DFT results

RPBE ΔSCF on r2SCAN+rVV10 geometries run on (0001) face of ruthenium with 25% of its hcp hollows filled by oxygen in a 2×2 superstructure, surface Ru atom (bonded to 9 Ru, and to Cl of the adsorbate; 1.2 Å below the adsorbate-free surface's top heavy atom) beside intact adsorbed GaCl3, coverage 0.99 per nm² (remark: its lab check passed, but had no case like this; at best metastable, as a reacted form is lower) finished: core-level Ru 3d5/2 binding energy (from the Fermi level, calibrated to one measured line) = 279.69 eV, core-level Ru 3d5/2 binding-energy shift (relative to the substrate's own line) = -0.31 eV